First-principles data

[r2SCAN+rVV10] OH-terminated α-cristobalite SiO2(101) with 4.9 single Si-OH groups per nm², gain peak (mostly the O-H stretch of hydrogen-bonded OH bonded to Si) in the infrared difference spectrum (after less before, reacting groups only, field normal to the surface, 20 cm-1 line width) of the step O-H* + HfCp(NMe2)3 → O-Hf(NMe2)3* + CpH, supercell cross-section 1.6 nm² (remark: such values missed their lab check in r2SCAN+rVV10; the product may have lower forms): harmonic vibrational wavenumber ν̃ = 2592 cm^-1
[r2SCAN+rVV10] Si(110) with adsorbed H covering the rest of the surface, band of the Si-H stretch of SiH bonded to Ge and two Si (one mode per cell) at the reacting site before the step Br* + H* → HBr(g) (at two bonded surface atoms (Ge-Br and Ge-H)), supercell cross-section 1.3 nm²: harmonic vibrational wavenumber ν̃ = 2162 cm^-1, anharmonicity-corrected wavenumber (Morse model) = 2083 cm^-1, harmonic frequency with H replaced by D = 1555 cm^-1